Computed values

Within HISS, a (100)-cut slab of Ni$_2$Si (~8 Å thick, outermost Ni replaced by Co) (remark: doubtful) is found to have a vacuum work function of 4.7 eV.
The (100) face of orthorhombic CoPS (space group Pmn2$_1$) (slab thickness = 13.4 Å) was studied in r2SCAN+rVV10, where its vacuum work function equals 5.1 eV.
The (101) face of tetragonal InAu$_2$Mg$_3$ (space group P4/mmm) (slab thickness = 12.5 Å) was studied in DFT (PBEsol), where its vacuum work function equals 4.0 eV.
Within HSE06 hybrid DFT, a (001)-cut slab of Al$_4$NiSc$_2$Si$_2$ (slab thickness of about 9 Å, indexed in the ordered cell, Sc atoms nearest the surface replaced with Mg) (remark: doubtful) is found to have a vacuum work function of 3.2 eV.
Within DFT (PBEsol), the (11-20) surface of In3AlP4 (space group R-3m) (7.6 Å film) is found to have a vacuum work function of 5.0 eV.
The (110) face of cubic RuMnNbTi (space group F$\bar{4}$3m) (slab thickness = 6.5 Å) was studied in DFT (PBEsol), where its vacuum work function equals 4.6 eV.
The (11$\bar{2}$0) face of rhombohedral GaMo$_2$C (space group R3m) (slab thickness = 7.5 Å) was studied in DFT (PBEsol), where its vacuum work function equals 4.1 eV.
The (110) face of tetragonal InPd$_8$ (space group I4/mmm) (slab thickness = 11.8 Å) was studied in HSE06 hybrid DFT, where its vacuum work function equals 5.0 eV.